First-principles data

compound; space group; functional; share of the lattice thermal conductivity that is tunnelling between modes at 300 K by the Boltzmann equation in r2SCAN [%]; ratio of the best direction's lattice thermal conductivity to the worst's at 300 K by the Boltzmann equation in r2SCAN; lattice thermal conductivity in its worst direction at 300 K by the Boltzmann equation in r2SCAN [W/(m K)]; mean width of the phonons, as a share of their frequency, at 300 K by the Boltzmann equation in r2SCAN [%]; mean lattice thermal conductivity in r2SCAN at 300 K [W/(m K)]
SrMg2(PO4)2; No. 147; Boltzmann equation in r²SCAN; 20.12; 1.12; 1.74; 4.00; 1.9
ErBiO4; No. 13; Boltzmann equation in r²SCAN; 12.54; 1.42; 2.41; 3.63; 2.9